harmonic transition-state theory on rev-vdW-DF2 predicts that Al(N(CH<sub>3</sub>)<sub>2</sub>)I* → AlI* + N(CH<sub>3</sub>)<sub>2</sub>* on the Al-terminated γ-TiAl(110) surface (remark: this method missed its lab check on barriers) has a log10(k<sub>f</sub>/s⁻¹) at 200 °C of 3.6, a log10(k<sub>f</sub>/s⁻¹) at 300 °C of 5.3, a log10(k<sub>f</sub>/s⁻¹) at 400 °C of 6.5 and a log10 of the reverse rate constant in s⁻¹ at 300 °C, per site at unit coverages of 8.8.
harmonic transition-state theory on rev-vdW-DF2 predicts that the reaction cyclo[C(O)CH2CH2CHCHCH2CH2CH]* + O* → cyclo[C(O)CH2CHCHCHCH2CH2CH]* + OH* on Cu(111) (remark: this method missed its lab check on barriers) has a common logarithm of the rate constant of the forward reaction in s⁻¹ per site, at 200 °C and unit coverages of 8.3, a common logarithm of the rate constant of the forward reaction in s⁻¹ per site, at 300 °C and unit coverages of 9.0, a common logarithm of the rate constant of the forward reaction in s⁻¹ per site, at 400 °C and unit coverages of 9.5 and a log10 of the reverse rate constant in s⁻¹ at 300 °C, per site at unit coverages of 7.0.
harmonic transition-state theory on rev-vdW-DF2 gives the elementary step CHOH* + * → HCO* + H* on Mo(321) (remark: this method missed its lab check on barriers) a log10(k<sub>f</sub>/s⁻¹) at 200 °C of 10.2, a log10(k<sub>f</sub>/s⁻¹) at 300 °C of 10.8, a log10(k<sub>f</sub>/s⁻¹) at 400 °C of 11.1 and a log10 of the reverse rate constant in s⁻¹ at 300 °C, per site at unit coverages of -3.4.
harmonic transition-state theory on optB88-vdW//rev-vdW-DF2 predicts that the reaction Ir(Me-amd)* → Ir(CH3NC(CH2)NCH3)* + H* on Si-terminated IrSi(011) (axes b < a < c) (Me-amd: N,N'-dimethylacetamidinate) (remark: the same calculation in rev-vdW-DF2 missed its lab check on barriers) has a log10(k<sub>f</sub>/s⁻¹) at 200 °C of 0.7, a log10(k<sub>f</sub>/s⁻¹) at 300 °C of 2.7, a log10(k<sub>f</sub>/s⁻¹) at 400 °C of 4.2 and a log10 of the reverse rate constant in s⁻¹ at 300 °C, per site at unit coverages of 4.8.
harmonic transition-state theory on rev-vdW-DF2 predicts that CH<sub>3</sub>CH<sub>2</sub>OH(ads) → CH<sub>2</sub>CH<sub>2</sub>OH(ads) + H(ads) on Rh(111) at a Cl precoverage of 6.0 nm⁻² (slab cell with a surface area of 1.01 nm²) (remark: this method missed its lab check on clean surfaces' barriers) has a log10(k<sub>f</sub>/s⁻¹) at 200 °C of 4.1, a log10(k<sub>f</sub>/s⁻¹) at 300 °C of 5.4, a log10(k<sub>f</sub>/s⁻¹) at 400 °C of 6.3 and a log10 of the reverse rate constant in s⁻¹ at 300 °C, per site at unit coverages of 9.1.
harmonic transition-state theory on rev-vdW-DF2 predicts that the reaction AlH2Br* → AlHBr* + H* on W(110) (remark: this method missed its lab check on barriers) has a log10(k<sub>f</sub>/s⁻¹) at 200 °C of 12.9, a log10(k<sub>f</sub>/s⁻¹) at 300 °C of 12.9, a log10(k<sub>f</sub>/s⁻¹) at 400 °C of 12.9, a log10 of the reverse rate constant in s⁻¹ at 300 °C, per site at unit coverages of 11.2 and a log10 of the reaction probability per gas-surface collision at 300 °C of 0.0.
harmonic transition-state theory on r2SCAN+rVV10//rev-vdW-DF2 predicts that CH<sub>3</sub>CH<sub>2</sub>CH<sub>2</sub>(ads) → CH<sub>3</sub>CHCH<sub>2</sub>(ads) + H(ads) on hexagonal MoSi<sub>2</sub>(10-11) (Si termination) (remark: the same calculation in rev-vdW-DF2 missed its lab check on barriers; the surface itself rearranges; the barrier may be too low, as DFT didn't follow the whole path) has a log10(k<sub>f</sub>/s⁻¹) at 200 °C of 0.0, a log10(k<sub>f</sub>/s⁻¹) at 300 °C of 2.2, a log10(k<sub>f</sub>/s⁻¹) at 400 °C of 3.7 and a log10 of the reverse rate constant in s⁻¹ at 300 °C, per site at unit coverages of -0.6.
harmonic transition-state theory on r2SCAN+rVV10//rev-vdW-DF2 gives the reaction Ti(CH3CH(CH3)O)4* → Ti(CH3CH(CH3)O)3(CH3C(CH3)O)* + H* on Al-terminated Al3Ti(110) (remark: the same calculation in rev-vdW-DF2 missed its lab check on barriers) a log10(k<sub>f</sub>/s⁻¹) at 200 °C of -3.6, a log10(k<sub>f</sub>/s⁻¹) at 300 °C of -0.6, a log10(k<sub>f</sub>/s⁻¹) at 400 °C of 1.5 and a log10 of the reaction probability per gas-surface collision at 300 °C of 0.0.
harmonic transition-state theory on optB88-vdW//rev-vdW-DF2 predicts that the reaction CHNH* → HCN* + H* on Ru/Si-terminated CsCl-type RuSi(110) (remark: the same calculation in rev-vdW-DF2 missed its lab check on barriers) has a log10(k<sub>f</sub>/s⁻¹) at 200 °C of -1.1, a log10(k<sub>f</sub>/s⁻¹) at 300 °C of 1.4, a log10(k<sub>f</sub>/s⁻¹) at 400 °C of 3.1 and a log10 of the reverse rate constant in s⁻¹ at 300 °C, per site at unit coverages of 3.3.
harmonic transition-state theory on RPBE//rev-vdW-DF2 gives the CHCHCHC* fragmentation step giving CHCHC* + CH* on an Ru(0001) slab a log10(k<sub>f</sub>/s⁻¹) at 200 °C of 4.3, a log10(k<sub>f</sub>/s⁻¹) at 300 °C of 5.9, a log10(k<sub>f</sub>/s⁻¹) at 400 °C of 7.0 and a log10 of the reverse rate constant in s⁻¹ at 300 °C, per site at unit coverages of 5.2.
harmonic transition-state theory on optB88-vdW//rev-vdW-DF2 predicts that the elementary step SiBrI* + * → SiBr* + I* on Mo<sub>3</sub>Si(110) with Si termination (remark: the same calculation in rev-vdW-DF2 missed its lab check on barriers) has a log10(k<sub>f</sub>/s⁻¹) at 200 °C of 11.2, a log10(k<sub>f</sub>/s⁻¹) at 300 °C of 11.5, a log10(k<sub>f</sub>/s⁻¹) at 400 °C of 11.7 and a log10 of the reverse rate constant in s⁻¹ at 300 °C, per site at unit coverages of 10.4.
harmonic transition-state theory on rev-vdW-DF2 gives the elementary step Ta(NH)I<sub>4</sub>* → TaNI<sub>4</sub>* + H* on the N-terminated (10-11) surface of ε-phase TaN (remark: this method missed its lab check on barriers; only an estimate, as no saddle converged; further bonds break past the saddle) a log10(k<sub>f</sub>/s⁻¹) at 200 °C of 7.1, a log10(k<sub>f</sub>/s⁻¹) at 300 °C of 8.2, a log10(k<sub>f</sub>/s⁻¹) at 400 °C of 9.0 and a log10 of the reverse rate constant in s⁻¹ at 300 °C, per site at unit coverages of -0.5.
harmonic transition-state theory on rev-vdW-DF2 gives N(CH<sub>3</sub>)<sub>2</sub> group transfer from adsorbed Al(N(CH<sub>3</sub>)<sub>2</sub>)(C<sub>2</sub>H<sub>5</sub>)<sub>2</sub> to the Al-terminated Al<sub>3</sub>Ta(110) surface leaving adsorbed Al(C<sub>2</sub>H<sub>5</sub>)<sub>2</sub> (remark: this method missed its lab check on barriers) a log10(k<sub>f</sub>/s⁻¹) at 200 °C of 4.9, a log10(k<sub>f</sub>/s⁻¹) at 300 °C of 6.4, a log10(k<sub>f</sub>/s⁻¹) at 400 °C of 7.5, a log10 of the reverse rate constant in s⁻¹ at 300 °C, per site at unit coverages of 7.8 and a log10 of the reaction probability per gas-surface collision at 300 °C of 0.0.
harmonic transition-state theory on r2SCAN+rVV10//rev-vdW-DF2 gives CH<sub>2</sub>CHCHCH<sub>2</sub>* + O* -> CH<sub>2</sub>CHCCH<sub>2</sub>* + OH* on Ir (211) (remark: the same calculation in rev-vdW-DF2 missed its lab check on barriers) a common logarithm of the rate constant of the forward reaction in s⁻¹ per site, at 200 °C and unit coverages of -10.2, a common logarithm of the rate constant of the forward reaction in s⁻¹ per site, at 300 °C and unit coverages of -6.2, a common logarithm of the rate constant of the forward reaction in s⁻¹ per site, at 400 °C and unit coverages of -3.3 and a log10 of the reverse rate constant in s⁻¹ at 300 °C, per site at unit coverages of -2.2.
harmonic transition-state theory on optB88-vdW//rev-vdW-DF2 predicts that the decomposition of adsorbed SiCl<sub>3</sub>CH<sub>3</sub> to adsorbed SiCl<sub>2</sub>CH<sub>3</sub> and adsorbed Cl on silicon-terminated HfSi(210) (indexed with b < c < a) (remark: the same calculation in rev-vdW-DF2 missed its lab check on barriers) has a log10(k<sub>f</sub>/s⁻¹) at 200 °C of 9.0, a log10(k<sub>f</sub>/s⁻¹) at 300 °C of 9.6, a log10(k<sub>f</sub>/s⁻¹) at 400 °C of 10.0, a log10 of the reverse rate constant in s⁻¹ at 300 °C, per site at unit coverages of -7.0 and a log10 of the reaction probability per gas-surface collision at 300 °C of -0.4.
harmonic transition-state theory on rev-vdW-DF2 predicts that the dissociation of adsorbed Al(CH<sub>2</sub>CHCH<sub>2</sub>)I into adsorbed Al(CH<sub>2</sub>CHCH<sub>2</sub>) and I on the Al/Co-terminated CoAl(110) surface (remark: this method missed its lab check on barriers) has a log10(k<sub>f</sub>/s⁻¹) at 200 °C of 11.3, a log10(k<sub>f</sub>/s⁻¹) at 300 °C of 11.5, a log10(k<sub>f</sub>/s⁻¹) at 400 °C of 11.6 and a log10 of the reverse rate constant in s⁻¹ at 300 °C, per site at unit coverages of 7.8.
harmonic transition-state theory on RPBE//rev-vdW-DF2 predicts that the reaction Mo(N(CH3)2)N* → Mo(N(CH3)2)* + N* on Mo/N-terminated β-Mo2N(001) has a log10(k<sub>f</sub>/s⁻¹) at 200 °C of -2.0, a log10(k<sub>f</sub>/s⁻¹) at 300 °C of 0.6, a log10(k<sub>f</sub>/s⁻¹) at 400 °C of 2.4 and a log10 of the reverse rate constant in s⁻¹ at 300 °C, per site at unit coverages of 6.0.
harmonic transition-state theory on rev-vdW-DF2 predicts that the surface reaction CHCC_ads → CH_ads + C2_ads on RuAl(100), Al termination (remark: this method missed its lab check on barriers) has a log10(k<sub>f</sub>/s⁻¹) at 200 °C of -6.5, a log10(k<sub>f</sub>/s⁻¹) at 300 °C of -3.1, a log10(k<sub>f</sub>/s⁻¹) at 400 °C of -0.6 and a log10 of the reverse rate constant in s⁻¹ at 300 °C, per site at unit coverages of 3.5.
harmonic transition-state theory on r2SCAN+rVV10//rev-vdW-DF2 gives the reaction Co(CO)2* → Co(CO)* + CO* on Co/Si-terminated CoSi(100) (remark: the same calculation in rev-vdW-DF2 missed its lab check on barriers; the energy of spin polarization is rev-vdW-DF2's; no saddle was found on the path; the slab's lower magnetic state isn't used) a log10(k<sub>f</sub>/s⁻¹) at 200 °C of 9.5, a log10(k<sub>f</sub>/s⁻¹) at 300 °C of 10.2, a log10(k<sub>f</sub>/s⁻¹) at 400 °C of 10.8 and a log10 of the reverse rate constant in s⁻¹ at 300 °C, per site at unit coverages of 10.4.
harmonic transition-state theory on RPBE//rev-vdW-DF2 gives dissociation of surface-bound cyclo[CH(SiI)CHCHCHCH] into cyclo[CH(Si)CHCHCHCH]* and I* on CoSi<sub>2</sub>(111) terminated by Si a log10(k<sub>f</sub>/s⁻¹) at 200 °C of 12.5, a log10(k<sub>f</sub>/s⁻¹) at 300 °C of 12.9, a log10(k<sub>f</sub>/s⁻¹) at 400 °C of 13.1 and a log10 of the reverse rate constant in s⁻¹ at 300 °C, per site at unit coverages of 4.2.
harmonic transition-state theory on rev-vdW-DF2 predicts that the reaction SiH4* → SiH3* + H* on Si-terminated tetragonal WSi2(112) (remark: this method missed its lab check on barriers) has a log10(k<sub>f</sub>/s⁻¹) at 200 °C of 6.5, a log10(k<sub>f</sub>/s⁻¹) at 300 °C of 7.3, a log10(k<sub>f</sub>/s⁻¹) at 400 °C of 7.8, a log10 of the reverse rate constant in s⁻¹ at 300 °C, per site at unit coverages of -1.6 and a log10 of the reaction probability per gas-surface collision at 300 °C of -4.4.
harmonic transition-state theory on rev-vdW-DF2 predicts that the elementary step CO<sub>2</sub>* + * → CO* + O* on NbSi<sub>2</sub>(10-12) with Si termination (remark: this method missed its lab check on barriers; the surface itself rearranges) has a log10(k<sub>f</sub>/s⁻¹) at 200 °C of 11.3, a log10(k<sub>f</sub>/s⁻¹) at 300 °C of 11.5, a log10(k<sub>f</sub>/s⁻¹) at 400 °C of 11.7 and a log10 of the reverse rate constant in s⁻¹ at 300 °C, per site at unit coverages of -2.6.
harmonic transition-state theory on rev-vdW-DF2 gives the reaction NiO(EtCp)* → Ni(EtCp)* + O* on Ni(111) (remark: this method missed its lab check on barriers) a log10(k<sub>f</sub>/s⁻¹) at 200 °C of 10.9, a log10(k<sub>f</sub>/s⁻¹) at 300 °C of 11.2, a log10(k<sub>f</sub>/s⁻¹) at 400 °C of 11.4 and a log10 of the reverse rate constant in s⁻¹ at 300 °C, per site at unit coverages of 9.6.
harmonic transition-state theory on RPBE//rev-vdW-DF2 predicts that the dissociation of adsorbed CHNH into adsorbed CNH and H on the Ni/Si-terminated NiSi(111) surface has a log10(k<sub>f</sub>/s⁻¹) at 200 °C of -1.7, a log10(k<sub>f</sub>/s⁻¹) at 300 °C of 1.0, a log10(k<sub>f</sub>/s⁻¹) at 400 °C of 2.9 and a log10 of the reverse rate constant in s⁻¹ at 300 °C, per site at unit coverages of 2.6.
harmonic transition-state theory on r2SCAN+rVV10//rev-vdW-DF2 gives the Si<sub>3</sub>H<sub>8</sub>* → SiH<sub>3</sub>SiH<sub>2</sub>SiH<sub>2</sub>* + H* step on the Ni-terminated δ-Ni<sub>2</sub>Si(100) slab (axes b < a < c) (remark: the same calculation in rev-vdW-DF2 missed its lab check on barriers; an adsorbate has partly split; the barrier may be too low, as DFT didn't follow the whole path; it probably has a faster way to split) a log10(k<sub>f</sub>/s⁻¹) at 200 °C of 13.0, a log10(k<sub>f</sub>/s⁻¹) at 300 °C of 13.1, a log10(k<sub>f</sub>/s⁻¹) at 400 °C of 13.1 and a log10 of the reverse rate constant in s⁻¹ at 300 °C, per site at unit coverages of 6.7.
harmonic transition-state theory on r2SCAN+rVV10//rev-vdW-DF2 predicts that the reaction Si2Cl6* → 2 SiCl3* on Si-terminated C49-TiSi2(021) (axes a < c < b) (remark: the same calculation in rev-vdW-DF2 missed its lab check on barriers; only an estimate, as no saddle converged; further bonds break past the saddle) has a log10(k<sub>f</sub>/s⁻¹) at 200 °C of 3.2, a log10(k<sub>f</sub>/s⁻¹) at 300 °C of 4.7, a log10(k<sub>f</sub>/s⁻¹) at 400 °C of 5.8, a log10 of the reverse rate constant in s⁻¹ at 300 °C, per site at unit coverages of -7.5 and a log10 of the reaction probability per gas-surface collision at 300 °C of -8.5.
harmonic transition-state theory on r2SCAN+rVV10//rev-vdW-DF2 gives the reaction AlH2(iPr-amd)* → AlH(iPr-amd)* + H* on Al-terminated θ-CuAl2(001) (iPr-amd: N,N'-diisopropylacetamidinate) (remark: the same calculation in rev-vdW-DF2 missed its lab check on barriers) a log10(k<sub>f</sub>/s⁻¹) at 200 °C of 6.1, a log10(k<sub>f</sub>/s⁻¹) at 300 °C of 7.8, a log10(k<sub>f</sub>/s⁻¹) at 400 °C of 8.9, a log10 of the reverse rate constant in s⁻¹ at 300 °C, per site at unit coverages of 13.0 and a log10 of the reaction probability per gas-surface collision at 300 °C of 0.0.
harmonic transition-state theory on r2SCAN+rVV10//rev-vdW-DF2 predicts that H<sub>2</sub>_ads + Cl_ads -> HCl_ads + H_ads on NiSi<sub>2</sub>(111) (Si-terminated) (remark: the same calculation in rev-vdW-DF2 missed its lab check on barriers) has a common logarithm of the rate constant of the forward reaction in s⁻¹ per site, at 200 °C and unit coverages of -3.3, a common logarithm of the rate constant of the forward reaction in s⁻¹ per site, at 300 °C and unit coverages of -1.2, a common logarithm of the rate constant of the forward reaction in s⁻¹ per site, at 400 °C and unit coverages of 0.3 and a log10 of the reverse rate constant in s⁻¹ at 300 °C, per site at unit coverages of 8.3.
harmonic transition-state theory on r2SCAN+rVV10//rev-vdW-DF2 predicts that the elementary step CCHCH<sub>2</sub>O* + * → CCHCHO* + H* on Co(0001) (remark: the same calculation in rev-vdW-DF2 missed its lab check on barriers) has a log10(k<sub>f</sub>/s⁻¹) at 200 °C of 5.6, a log10(k<sub>f</sub>/s⁻¹) at 300 °C of 7.0, a log10(k<sub>f</sub>/s⁻¹) at 400 °C of 7.9 and a log10 of the reverse rate constant in s⁻¹ at 300 °C, per site at unit coverages of 5.6.
harmonic transition-state theory on rev-vdW-DF2 gives the reaction AlCl* → Al* + Cl* on the Al/Ir-terminated IrAl(110) surface (remark: this method missed its lab check on barriers) a log10(k<sub>f</sub>/s⁻¹) at 200 °C of 0.3, a log10(k<sub>f</sub>/s⁻¹) at 300 °C of 2.4, a log10(k<sub>f</sub>/s⁻¹) at 400 °C of 3.9, a log10 of the reverse rate constant in s⁻¹ at 300 °C, per site at unit coverages of 11.5 and a log10 of the reaction probability per gas-surface collision at 300 °C of 0.0.
harmonic transition-state theory on RPBE//rev-vdW-DF2 predicts that the reaction CH3O* → HCHO* + H* on Sc/Si-terminated ScSi(010) (axes c < a < b) has a log10(k<sub>f</sub>/s⁻¹) at 200 °C of -0.9, a log10(k<sub>f</sub>/s⁻¹) at 300 °C of 1.4, a log10(k<sub>f</sub>/s⁻¹) at 400 °C of 3.0 and a log10 of the reverse rate constant in s⁻¹ at 300 °C, per site at unit coverages of 5.6.